Calculated properties

clean (111) surface of rhodium, surface Rh atom (bonded to H and 9 Rh; level with the adsorbate-free surface's top heavy atom) beside the adsorbed product of the step Pt(MeCp)Me3 → Pt(MeCp)Me2* + Me*, adsorbate coverage of 1.01 per nm² by RPBE ΔSCF on r2SCAN+rVV10 geometries (remark: its lab check passed, but had no case like this; the product may have lower forms) => Rh 3d5/2 core-level binding energy relative to E_F (calibrated against one experimental peak) 306.82 eV, Rh 3d5/2 chemical shift referenced to the substrate's own Rh 3d5/2 line -0.40 eV